MS-B86bl gives S substituting for As (site 4 of 4) in Al2PAs (space group P1) (1 in 8) (remark: doubtful: it includes the strain energy of another functional's geometry) a substitution energy of 0.58 eV.
DFT (PBEsol) predicts that the (10-10) surface of Au3Bi5Sb (space group P31m) (5.9 Å film) has a surface energy of 0.52 J/m².
DFT (PBEsol) predicts that a thin film exposing the (101) face of TaRu5Si4 (about 9 Å thick (on the ordered crystal's own axes), with Co for the outermost Ru) has a mean distance to the nearest neighbour of 2.425 Å, a height between the outermost atoms of 7.585 Å and a distance from a replaced site to the nearest atom of the rest of the film of 2.329 Å.
r2SCAN meta-GGA gives P substituting for As in Ca2ZnNAs (space group P4/mmm) (25% P) a density of states within about 0.4 eV of the Fermi level of 0.090 states/eV per atom.
HSE06 hybrid DFT gives Tc substituting for Re in Cs3ReO4 (space group Imm2) (1 in 4) a lattice constant a of 6.641 Å, a lattice constant b of 9.476 Å, a lattice constant c of 6.478 Å, a mean distance from the doped site to its 4 nearest neighbours of 1.799 Å and a change in volume per atom of -0.071 %.
HSE06 hybrid DFT gives the (110) surface plane of Fe2Ni5 (space group C2/c) (8.0 Å film) a density of states within about 0.2 eV of the Fermi level of 0.244 states/eV per atom, a spin polarisation near the Fermi level of 0.75 % and a largest spin moment on one atom of 3.406 μB.
PBEsol+D3(BJ) predicts that Sb2AsSe2 (space group C2/m) has a density of states within about 0.2 eV of the Fermi level of 0.033 states/eV per atom.
r2SCAN meta-GGA gives Cs2GeCl3Br (space group Fmm2) a volume of 35.3 Å³ per atom.
r2SCAN meta-GGA gives the (010) surface plane of In2MnZr2S6 (space group C2/m) (10.9 Å film) (remark: not the ground state) an ionization energy of 5.40 eV.
PET-OMat-S+D3(BJ) (machine-learned potential) gives Sn-site Bi (next to 3 S and 3 Se) in Sn3PtS4Se4 (space group Pm) (1 in 6) a substitution energy of 1.28 eV.
HSE06 hybrid DFT predicts that the (11-20) surface plane of IrCo2NiGa4 (space group R-3m) (8.2 Å film) (remark: doubtful: the cells may be in different spin or electronic states, so their differences needn't come from the stated change) has a magnetic moment of 0.36 μB per atom.
vdW-DF3-opt2 gives ordered BTe0.5Se0.5S (space group P-1) (remark: doubtful: it includes the strain energy of another functional's geometry) a formation energy of -0.13 eV per atom.